* thermal Cu ALD on a Cu(111) surface with [Cu(Me-amd)]2 as precursor and Al(CH3)3 as co-reactant, doses: 10 Pa for 2 s then 100 Pa for 10 s, with 5 s purges, Me-amd: N,N'-dimethylacetamidinate: a mean-field microkinetic model on rev-vdW-DF2 (worse than guessing on published processes) (remark: this model missed its lab check; the precursor already loosens a ligand as it lands; the model has no sink for the precursor's carbon, so any that stays limits growth; unlimited, CVD-like growth from an endless supply of gas, with solid AlN favoured) net Cu gain per ALD cycle at a substrate temperature of 300 °C 24000 atoms/nm², net Cu gain per ALD cycle at a substrate temperature of 400 °C 240000 atoms/nm²